DFT results

Compound	Space group	Case	Functional	Remark	Result
4H-SiC	P63mc	I on C's site, on the 2b site with 4 Si neighbours at a mean 1.88 Å	DD-RSH-CAM	this charge state isn't settled	distance from the I atom to its nearest neighbour, Si (charge +3) 2.40 Å; displacement of the I atom from the lattice site (charge +3) 0.02 Å; distance from the I atom to its nearest neighbour, Si (charge +2) 2.39 Å; displacement of the I atom from the lattice site (charge +2) 0.09 Å; distance from the I atom to its nearest neighbour, Si (charge +1) 2.41 Å; displacement of the I atom from the lattice site (charge +1) 0.09 Å
diamond cubic Si	Fd-3m	I on Si's site	DD-RSH-CAM	-	distance from the I atom to its nearest neighbour, Si (charge +2) 2.70 Å; displacement of the I atom from the lattice site (charge +2) 0.04 Å; distance from the I atom to its nearest neighbour, Si (charge 0) 2.69 Å; displacement of the I atom from the lattice site (charge 0) 0.39 Å